{"formula": "cubic GaP(111)B with a hexagonal Sc5Si3(0001) overlayer", "xc": "r²SCAN+rVV10", "remark": "this method failed a lab check: work of separation", "work per unit area to separate the interface into two free surfaces [J/m^2]": 2.55}
{"formula": "cubic AlP(110) on top of cubic SiGe(110), coincidence cell 2", "xc": "r²SCAN+rVV10 with HSE06 band edges", "remark": "this method missed its lab check", "valence band offset ΔEv (positive if lower in SiGe) [eV]": -1.52, "conduction band offset ΔEc (positive if lower in SiGe) [eV]": -0.26}
{"formula": "TiCu2Al on 4H-SiC(000-1)", "xc": "r2SCAN", "γ_int [J/m^2]": 1.80}
{"formula": "C49 ZrSi2(010)/cubic BaF2(111) stack", "xc": "r²SCAN+rVV10 with HSE06 band edges", "remark": "this method failed a lab check: a barrier's change between two metals on one substrate", "n-type Schottky barrier height [eV]": 1.90, "p-type Schottky barrier height [eV]": 6.93}
{"formula": "Hf5Si3 on Si(001), with segregated Sb", "xc": "r²SCAN with HSE06 band edges", "remark": "this method failed its lab check", "n-type Schottky barrier height [eV]": 0.30, "p-type Schottky barrier height [eV]": 0.82}
{"formula": "hexagonal CaIn2P2(0001) with a tetragonal Ta2Se(001) overlayer", "xc": "r²SCAN+rVV10", "remark": "this method failed a lab check: work of separation", "work per unit area to separate the interface into two free surfaces [J/m^2]": 0.97}
{"formula": "a-Al0.7Zr0.3O1.2N0.3 gate dielectric on Ge", "xc": "r2SCAN", "remark": "a learned potential made the glass; this method failed its lab check", "density of the dielectric [g/cm^3]": 3.787, "ion-clamped dielectric constant of the insulator": 3.675}
{"formula": "AlSb/In0.25Al0.75Sb on GaSb(001)", "xc": "HSE06 + spin-orbit coupling", "conduction band offset ΔEc (positive if lower in AlSb) [eV]": -0.002, "valence band offset ΔEv (positive if lower in In0.25Al0.75Sb) [eV]": -0.191, "theoretical energy gap of AlSb [eV]": 1.456, "theoretical energy gap of In0.25Al0.75Sb [eV]": 1.262}
{"formula": "monolayer h-BN on Ta(110)", "xc": "r²SCAN+rVV10", "work of separation without relaxation [J/m^2]": 0.333, "equilibrium interlayer distance deq [Å]": 3.785, "WF of the contact [eV]": 4.981, "vacuum level shift on adding the 2D layer [eV]": -0.803}
{"formula": "Rh3Se8/BAs(110)", "xc": "r²SCAN with HSE06 band edges", "remark": "this method failed its lab check", "n-type Schottky barrier height [eV]": 1.24, "p-type Schottky barrier height [eV]": 0.52}
{"formula": "cubic RbI(100) on top of cubic SiGe(110)", "xc": "r²SCAN+rVV10 with HSE06 band edges", "valence band offset ΔEv (positive if lower in SiGe) [eV]": -1.75, "conduction band offset ΔEc (positive if lower in SiGe) [eV]": 1.85}
{"formula": "crystalline MoNi on amorphous Al2O3 with 2 O/nm² between them", "xc": "r²SCAN with HSE06 band edges", "remark": "a learned potential made the glass; doubtful", "p-type Schottky barrier height [eV]": 3.954}